Calculated properties

With transition-state theory on rev-vdW-DF2//r2SCAN+rVV10, we obtain for (1-ethyl-1,4-cyclohexadiene)(ethylbenzene)ruthenium adsorbed on wurtzite-structure (B4) CoO(0001) with 5.7 bridging OH per nm², standing in for the native oxide of cobalt (at a gas pressure of 10 Pa, in a 1.40 nm² simulation cell) (remark: not checked against measurements; crowded by its periodic images; this method nearly closes the oxide's gap) a lg θeq for molecular adsorption at 250 °C, with no reactions considered of -7.4.
Calculations on the reaction CCTBA → Co2(CO)5(C6H10)* + CO (CCTBA = dicobalt hexacarbonyl tert-butylacetylene) on methylated a-SiO2 slab modeling SiOCH, bearing 2.8 Si-CH3 groups and 1.4 OH groups per nm² (slab cell with a surface area of 1.45 nm²) with ωB97M-V//r2SCAN+rVV10 (remark: r2SCAN+rVV10 missed its lab check on barriers; from a constrained structure, not a true saddle; its electronic state is in doubt; one patch of a glass that a learned potential made; the slab may have a lower form) yield an activation barrier from the adsorbed state of 1.26 eV and a TS energy relative to separated reactants of 0.44 eV.
With transition-state theory on r2SCAN+rVV10 (no better than guessing on published processes), we obtain for the initial uptake of (cyclopentadienyl)trimethoxohafnium with no inhibitor on clean Cu(111) compared with amorphous SiO2 with an OH density of 4.1 nm⁻² (precursor partial pressure 10 Pa) (remark: this method missed its lab check on sticking probabilities; first steps on ideal surfaces, not a film's selectivity; one patch of a glass that a learned potential made; the limits are for a further step that takes 1 s or no time; the slab has a lower form; this approach missed its lab check on selectivity) a lower bound on log10 of the ratio of uptake rates, Cu(111) to SiO2, at 250 °C of -2.5 and a lower bound on log10 of the ratio of uptake rates, Cu(111) to SiO2, at 350 °C of -3.9.
With transition-state theory on rev-vdW-DF2//r2SCAN+rVV10, we obtain for the reaction [C4H10O3P]H* + Hf(NMe2)4 → [C4H10O3P]Hf(NMe2)3* + HNMe2 (Hf(NMe2)4 = tetrakis(dimethylamido)hafnium) at a full inhibitor layer of butylphosphonic acid (bound by BuPO3H2 + OH* → PC4H10O3* + H2O; 4.5 per nm²), less one molecule per cell, on hydroxylated monoclinic ZrO2(-111), with 4.5 bridging OH per nm² (1.33 nm² cell, gas at 10 Pa) (remark: not checked against measurements; a chelated product may be lower; the reference layer relaxed to a lower form; the top may be a constrained point on the way into the layer; with estimated vibrations) a log10 of net reaction events per site per second at 150 °C, disregarding competing reactions of 1.8, a log10 of net reaction events per site per second at 250 °C, disregarding competing reactions of 0.6 and a log10 of net reaction events per site per second at 350 °C, disregarding competing reactions of -0.1.
Calculations on trichloro(cyclopentadienyl)hafnium adsorbed on a full inhibitor layer of butanethiol (bound by BuSH + OH* → C4H9S* + H2O; 3.3 per nm²) on a-HfO2 with a surface OH coverage of 6.7 per nm² (slab cell with a surface area of 1.19 nm²) with ωB97M-V//r2SCAN+rVV10 (remark: not checked against measurements; includes a rearrangement of the surface; one patch of a glass that a learned potential made) yield an adsorption energy for molecular (undissociated) adsorption, negative if favorable of -1.57 eV.
Calculations on RuO4 adsorbed on bare Rh(111) slab (slab cell with a surface area of 0.99 nm²) with rev-vdW-DF2//r2SCAN+rVV10 (remark: this method missed its lab check on desorption; a bond of the adsorbed molecule is much longer than in the gas; its electronic state is in doubt; r2SCAN+rVV10's magnetism here may be an artefact) yield an adsorption energy for molecular (undissociated) adsorption, negative if favorable of -2.78 eV.
Calculations on MoCl5 adsorbed on a full inhibitor layer of pyridine (bound by pyridine → C5H4N* + H*; 2.0 per nm²) on amorphous MoO3 with 4.1 OH per nm² (a model of molybdenum's native oxide) (1.46 nm² cell) with transition-state theory on rev-vdW-DF2//r2SCAN+rVV10 (remark: not checked against measurements; its electronic state is in doubt; one patch of a glass that a learned potential made; with estimated vibrations) yield a molecular desorption activation energy from the local Arrhenius slope at 400 °C of 1.75 eV, a decadic logarithm of the molecular desorption rate constant in s⁻¹ at 250 °C of 0.0, a decadic logarithm of the molecular desorption rate constant in s⁻¹ at 400 °C of 3.8 and a decadic logarithm of the molecular desorption rate constant in s⁻¹ at 550 °C of 6.1.
Calculations on the initial uptake of (2,4-dimethylpentadienyl)(ethylcyclopentadienyl)ruthenium with no inhibitor on clean Mo(110) compared with amorphous SiO2 with an OH density of 4.1 nm⁻² (precursor partial pressure 10 Pa) with transition-state theory on rev-vdW-DF2//r2SCAN+rVV10 (no better than guessing on published processes) (remark: this method missed its lab check on sticking probabilities; first steps on ideal surfaces, not a film's selectivity; one patch of a glass that a learned potential made; the slab has a lower form; this approach missed its lab check on selectivity; uptake on Mo(110) may be too high; uptake on SiO2 is rough) yield a lg of the substrate-to-substrate uptake rate ratio, Mo(110) divided by SiO2, T = 250 °C of 8.1 and a lg of the substrate-to-substrate uptake rate ratio, Mo(110) divided by SiO2, T = 350 °C of 6.6.
Calculations on the reaction Ge-H* + Si2H6 → Ge-SiH3* + SiH4 on H/Ge(100)-(2×1) at one H per dimer atom (slab cell with a surface area of 1.28 nm²) with optB88-vdW//r2SCAN+rVV10 (remark: r2SCAN+rVV10 missed its lab check on barriers; other bonds change too) yield an activation barrier from the adsorbed state of 1.82 eV and a TS energy relative to separated reactants of 1.36 eV.
Calculations on HfCl4 adsorbed on Si0.5Ge0.5(100), with OH on each dimer's Si and H on its Ge, on alternate sides of the row (1.22 nm² cell, gas at 10 Pa) with transition-state theory on rev-vdW-DF2//r2SCAN+rVV10 (remark: not checked against measurements; one random arrangement of the alloy) yield a lg θeq for molecular adsorption at 250 °C, with no reactions considered of -4.0.
Calculations on the reaction Mo(CO)6 → MoC6O6(NH2)* (in which the surface's Si-N bond parts, with what it took from the surface in brackets) on silicon (100)-(2×1) surface in which every dimer carries one NH2 group and one hydrogen atom (NH2 always on the same side of the row) (slab cell with a surface area of 1.18 nm²) with ωB97M-V//r2SCAN+rVV10 (remark: r2SCAN+rVV10 missed its lab check on barriers) yield an activation barrier from the adsorbed state of 1.51 eV and a TS energy relative to separated reactants of 0.93 eV.
Calculations on the reaction C5H7O2* + H* → Hacac at a full inhibitor layer of acetylacetone (enol) (bound by Hacac + OH* → C5H7O2* + H2O; 2.5 per nm²) on disordered RuO2 layer on Ru(0001), with 3.8 OH per nm² (a model of ruthenium's native oxide) (1.57 nm² cell) with transition-state theory on optB88-vdW//r2SCAN+rVV10 (remark: r2SCAN+rVV10 missed its lab check on layers' densities and losses; a higher saddle may lie on the way; a structure isn't fully relaxed; its electronic state is in doubt; one patch of a glass that a learned potential made; other bonds change too; the loss may only thin the layer) yield a log10 of net reaction events per site per second at 150 °C, disregarding competing reactions of -14.3, a log10 of net reaction events per site per second at 250 °C, disregarding competing reactions of -8.0, a log10 of net reaction events per site per second at 350 °C, disregarding competing reactions of -4.1 and a log10 of net reaction events per site per second at 450 °C, disregarding competing reactions of -1.5.
With transition-state theory on r2SCAN+rVV10, we obtain for RuO4 adsorbed on a full inhibitor layer of isopropanol (bound by iPrOH → C3H7O* + ½ H2; 3.4 per nm²) on bare Cu(111) (1.48 nm² cell, gas at 10 Pa) (remark: not checked against measurements; the inhibitors move aside, over an unknown barrier; with estimated vibrations) a lg θeq for molecular adsorption at 250 °C, with no reactions considered of 0.0.
With transition-state theory on optB88-vdW//r2SCAN+rVV10, we obtain for the reaction MoOF3* + H2 → MoHF3(OH)* on amorphous WO3 with a surface OH density of 4.1 per nm², a proxy for native tungsten oxide, with the product of O-H* + MoOF4 → O-MoOF3* + HF in place (at a gas pressure of 10 Pa, in a 1.46 nm² simulation cell) (remark: not checked against measurements; from a constrained structure, not a true saddle; one patch of a glass that a learned potential made; the precursor's own reaction is doubtful; with estimated vibrations) a log k (base 10, k in s⁻¹) for the surface reaction from the adsorbed state at 250 °C of -9.7.
With transition-state theory on r2SCAN+rVV10, we obtain for the reaction MoCl5 → MoCl4* + Cl* at a full inhibitor layer of phenylphosphonic acid (bound by PhPO3H2 → PC6H6O3* + ½ H2; 2.0 per nm²), less one molecule per cell, on bare W(110) slab (at a gas pressure of 10 Pa, in a 1.48 nm² simulation cell) (remark: not checked against measurements; from a constrained structure, not a true saddle; other bonds change too; the product can fall back, so it assumes a further step that takes 1 s; with estimated vibrations) a log10 of net reaction events per site per second at 250 °C, disregarding competing reactions of 2.4, a log10 of net reaction events per site per second at 400 °C, disregarding competing reactions of 2.1 and a log10 of net reaction events per site per second at 550 °C, disregarding competing reactions of 1.9.
With optB88-vdW//r2SCAN+rVV10, we obtain for H2 adsorbed on a-Al2O3 (7.2 OH/nm²) bearing O-MoO2Br* from O-H* + MoO2Br2 → O-MoO2Br* + HBr (slab cell with a surface area of 1.11 nm²) (remark: not checked against measurements; one patch of a glass that a learned potential made; the slab has a lower form) an adsorption energy for molecular (undissociated) adsorption, negative if favorable of -0.13 eV.
Calculations on the reaction C2F3O2* → C2F3O* + O* at a full inhibitor layer of CF3COOH (bound by CF3COOH → C2O2F3* + ½ H2; 5.6 per nm²) on clean TiN(100) (slab cell with a surface area of 1.78 nm²) with RPBE//r2SCAN+rVV10 (remark: r2SCAN+rVV10 missed its lab check on layers' densities and losses; the products may lie far above their lowest places) yield a reaction energy to the adsorbed products of 2.62 eV.
Calculations on MoCl5 adsorbed on a full inhibitor layer of butanethiol (bound by BuSH → C4H9S* + H*; 3.6 per nm²) on bare Si-Co-Si-terminated CoSi2(111) surface (at a gas pressure of 10 Pa, in a 1.10 nm² simulation cell) with transition-state theory on optB88-vdW//r2SCAN+rVV10 (remark: not checked against measurements; each molecule is taken to wait as the bound ion; the adsorbed precursor is ionized, so this holds only at about one per cell; with estimated vibrations) yield a lg θeq for molecular adsorption at 400 °C, with no reactions considered of -0.4.
With transition-state theory on rev-vdW-DF2//r2SCAN+rVV10, we obtain for the reaction [C6H13S]* + MoCl5 → Cl* + [C6H13S]MoCl4* at a full inhibitor layer of hexanethiol (bound by HexSH → C6H13S* + ½ H2; 5.9 per nm²) on bare Mo(110) slab (at a gas pressure of 10 Pa, in a 1.54 nm² simulation cell) (remark: not checked against measurements; each molecule is taken to wait as the bound ion; from a constrained structure, not a true saddle; the adsorbed precursor is ionized, so this holds only at about one per cell; the product can fall back, so it assumes a further step that takes 1 s; the top may be a constrained point on the way into the layer; with estimated vibrations) a log10 of net reaction events per site per second at 250 °C, disregarding competing reactions of -17.7, a log10 of net reaction events per site per second at 400 °C, disregarding competing reactions of -13.9 and a log10 of net reaction events per site per second at 550 °C, disregarding competing reactions of -11.5.
With r2SCAN+rVV10, we obtain for the reaction O-H* + Mo(PhEt)2 → O-Mo(PhEt)(PhEt·H)* (Mo(PhEt)2 = bis(ethylbenzene)molybdenum) on OH-passivated 4H-SiC(0001) (one Si–OH bond per topmost Si) (slab cell with a surface area of 0.98 nm²) (remark: not checked against measurements; on the hexagonally stacked one of this polytype's two terraces; the path runs on past a lower product) a reaction energy from the separated reactants to the adsorbed products of 1.24 eV.
Calculations on HfCl4 adsorbed on a full inhibitor layer of acetic acid (bound by AcOH + OH* → C2H3O2* + H2O; 5.6 per nm²) on Cu2O(100) with 5.6 bridging OH/nm² (model of native copper oxide) (slab cell with a surface area of 1.43 nm²) with HSE06-D3(BJ)//r2SCAN+rVV10 (remark: not checked against measurements) yield an adsorption energy for molecular (undissociated) adsorption, negative if favorable of -1.96 eV.
Calculations on tetrakis(dimethylamido)hafnium adsorbed on a full inhibitor layer of p-toluidine (bound by toluidine → C7H8N* + ½ H2; 1.9 per nm²), less one molecule per cell, on bare Ru(0001) (1.57 nm² cell) with r2SCAN+rVV10 (remark: not checked against measurements) yield an adsorption energy for molecular (undissociated) adsorption, negative if favorable of -2.41 eV.
Calculations on the reaction Mo(NtBu)2(NMe2)2 → Mo(NtBu)2(NMe2)* + NMe2* (Mo(NtBu)2(NMe2)2 = bis(tert-butylimido)bis(dimethylamido)molybdenum) on bare Co(0001) (1.47 nm² cell) with r2SCAN+rVV10 (remark: not checked against measurements) yield a reaction energy from the separated reactants to the adsorbed products of -3.67 eV.
With optB88-vdW//r2SCAN+rVV10, we obtain for dicobalt hexacarbonyl tert-butylacetylene adsorbed on a-Si3N4 with an areal density of 4.3 per nm² for NH2 and 4.3 per nm² for NH (slab cell with a surface area of 1.16 nm²) (remark: not checked against measurements; a lower, reacted state exists; one patch of a glass that a learned potential made; the slab has a lower form) an adsorption energy for molecular (undissociated) adsorption, negative if favorable of -1.14 eV.